Calculated properties

| Formula | Symmetry | Case | Theory | Remark | Result |
|---|---|---|---|---|---|
| triclinic TeSe5 | P1, no. 1 | point defect Sb_Se (site 3 of 5), on 1 of 25 sublattice sites | DFT (PBEsol) | - | a-axis length 4.101 Å; unit-cell parameter b 6.659 Å; unit-cell parameter c 6.705 Å; relative change in mean atomic volume 0.240 % |
| R8 elemental silicon | R-3, no. 148 | point defect Vac_Si^× (site 1 of 2), -1% biaxial (0001) strain, 32-atom supercell, elemental reference states | modified Tersoff (force field) | - | E_f -1.26 eV |
| hexagonal CsLiS | P6_3/mmc, no. 194 | (11-20) face, film 6.4 angstroms in thickness | r2SCAN meta-GGA | - | theoretical bandgap 2.35 eV |
| SnGe2SeTe2 | P3m1 | (11-20) surface, 4.2 Å film | DFT (PBE) | doubtful: it includes the strain energy of another functional's geometry | surface energy γ 0.15 J m-2 |
| rhombohedral Ni3CuAl4 | R-3m, no. 166 | - | MACE-MPA-0 (machine-learned potential) | - | bulk modulus 161 GPa |
| hexagonal TiMoN2 | P-6m2, no. 187 | (11-20) face, film 7.2 angstroms in thickness | DFT (PBE) | - | surface energy γ 2.57 J m-2 |
| trigonal TlGaSSe | P3m1, no. 156 | sheet, 4 ML | PBE+D3(BJ) | doubtful | vacuum work function 4.44 eV |
| Na2PtC2 | P-3m1 | - | DFT (PBE) | - | theoretical bandgap 0.34 eV |
| Ta2O5 | Cmmm | (010) surface, 19.5 Å film | HSE06@PBE | - | VBM depth below vacuum 6.82 eV |
| orthorhombic Pb2ZrTiO6 (lead zirconate titanate 50/50) | Pmm2, no. 25 | point defect N_O (next to 2 Ti), on 1 of 24 sublattice sites | DFT (PBEsol) | - | a-axis length 4.019 Å; unit-cell parameter b 7.914 Å; unit-cell parameter c 4.281 Å; average nearest-neighbor distance at the 2-coordinate dopant site 2.074 Å; relative change in mean atomic volume 0.215 % |
| monoclinic Pd2Ni3 | C2/m, no. 12 | (100) face, film 11.2 angstroms in thickness | DFT-LDA | - | surface energy γ 2.71 J m-2 |
| rhombohedral ordered InP0.5Sb0.5 | R3m, no. 160 | (11-20) face, film 6.6 angstroms in thickness | RPBE | - | VBM depth below vacuum 4.63 eV |
| cubic ordered Hf0.25Zr0.75N | Pm-3m, no. 221 | - | rev-vdW-DF2 | - | density of states N(E) averaged over approximately E_F ± 0.4 eV 0.320 states/eV per atom |
| trigonal Ga2AlAs2Sb | P3m1, no. 156 | (11-20) face, film 4.2 angstroms in thickness | DFT (PBE) | - | VBM depth below vacuum 5.21 eV |
| Ti4NbRu5 | P4/m | Ta substituting for Ti, 1 in 12 | DFT (PBEsol) | - | substitution energy E_sub 0.89 eV |
| rhombohedral ordered Ga0.5Al0.5P | R3m, no. 160 | point defect S_P (next to 3 Al and 1 Ga), -2.4% (0001) biaxial strain ({111} of the parent cubic lattice), 1 out of 16 replaced | DFT (PBEsol) | - | a-axis length 3.765 Å; unit-cell parameter c 38.31 Å; average nearest-neighbor distance at the 4-coordinate dopant site 2.409 Å; relative change in mean atomic volume 0.141 % |
| Li7AgAuN3 | R3m | - | r2SCAN meta-GGA | - | m_e* 0.23 mₑ |
| CaZrSb2 | R-3m | (11-20) surface, 4.2 Å film | DFT (PBE) | - | VBM depth below vacuum 4.57 eV |
| rhombohedral Mg3TeO6 (magnesium orthotellurate) | R-3, no. 148 | - | r2SCAN+rVV10 | - | enthalpy of formation -2.40 eV atom⁻¹ |
| trigonal NbSi2 (niobium disilicide) | P3_212, no. 153 | point defect Nb_Si^×, 27-atom supercell | RPBE | - | density of states N(E) averaged over approximately E_F ± 0.4 eV 0.351 states/eV per atom |
| rhombohedral KLiBi2O6 | R32, no. 155 | - | MACE-MPA-0 (machine-learned potential) | - | largest normal-mode wavenumber at the simulation cell's Brillouin-zone center 643.9 1/cm |
| rhombohedral CuNbO3 | R-3c, no. 167 | (11-20) face, film 5.1 angstroms in thickness | DFT (PBEsol) | - | VBM depth below vacuum 5.82 eV |
| Hf2ZrS2Se4 | Cm | sheet, 2 layers | r2SCAN+D3(BJ) | doubtful | VBM depth below vacuum 6.04 eV |
| orthorhombic RhNi4 | Immm, no. 71 | - | DFT (PBEsol) | - | mean atomic volume 11.1 A^3/atom |